{"compound": "Au₂CrO₂ (gold chromium oxide)", "space_group": "P3̄m1", "method": "r2SCAN+rVV10", "spin polarisation near the Fermi level [%]": 85.73, "largest spin moment on one atom [μB]": 2.403}